Simulation summary

formula & symmetry & theory & result \\
\hline
Sr₂(SeO₄)F₂ & #15 & DFT-r2SCAN & electron density of states mass 0.65 m_e; effective density of conduction states at 300 K 1.3e+19 per cm³; distance to the next conduction band 1.18 eV; hole mass 3.1 m_e; hole density of states mass 5.7 m_e; effective density of valence states at 300 K 3.4e+20 per cm³ \\
Zr2CuAg & P4mm & DFT-r2SCAN & colour CIELAB (L*) 80; colour CIELAB (a*) 1; colour CIELAB (b*) -5; colour CIELAB (C*) 5 \\
Cs₄La₃USe₈ & #166 & r2SCAN+rVV10 & mean Bader charge (Cs) 0.77 e; mean Bader charge (La) 1.85 e; mean Bader charge (U) 1.86 e; mean Bader charge (Se) -1.31 e \\
Ba₃Ce₂O₆ & #12 & r2SCAN+U & electron density of states mass 2.7 m_e; effective density of conduction states at 300 K 1.1e+20 per cm³; distance to the next conduction band of its spin 0.24 eV; hole mass 11 m_e; hole density of states mass 6.6 m_e; effective density of valence states at 300 K 4.2e+20 per cm³ \\
K₄PaPu₃Te₈ & #166 & r2SCAN+rVV10 & magnetisation 0.34 T; spin polarisation at Fermi level 100 % \\
double perovskite Ba₂CaIrO₆ & - & DFT-r2SCAN & mean Bader charge (Ba) 1.60 e; mean Bader charge (Ca) 1.56 e; mean Bader charge (Ir) 2.29 e; mean Bader charge (O) -1.18 e \\
NaBa₄Pu₃O₁₂ & #12 & r2SCAN+U & mean Bader basin volume (Na) 8.1 Å³; mean Bader basin volume (Ba) 24.3 Å³; mean Bader basin volume (Pu) 14.4 Å³; mean Bader basin volume (O) 15.1 Å³ \\
LaPtO₃ & #12 & DFT-r2SCAN & elastic constant (C11) 223 GPa; elastic constant (C12) 98.9 GPa; elastic constant (C13) 112 GPa; elastic constant (C22) 243 GPa; elastic constant (C23) 186 GPa; elastic constant (C33) 298 GPa \\
In₂CrCl₄ & #139 & r2SCAN+U+rVV10 & electrons per atom (filled shells, In 5s) 1.9; band centre from the Fermi level (filled shells, In 5s) -4.04 eV; electrons per atom (filled shells, In 5p) 0.6; electrons per atom (filled shells, Cr 3d) 4.6; band centre from the Fermi level (filled shells, Cr 3d) -2.93 eV; electrons per atom (filled shells, Cl 3p) 5.5 \\
Rb₄VTe₄ & #137 & r2SCAN+rVV10 & mean Bader charge (Rb) 0.79 e; mean Bader charge (V) 1.20 e; mean Bader charge (Te) -1.09 e \\
Sc₂GeP & #63 & DFT-r2SCAN & colour CIELAB (L*) 72; colour CIELAB (a*) -3; colour CIELAB (b*) 1; colour CIELAB (C*) 3 \\
Sc₄MgZnAl₂ & #166 & DFT-r2SCAN & reflectance (450 nm) 54 %; reflectance (550 nm) 56 %; reflectance (633 nm) 58 %; reflectance (650 nm) 58 % \\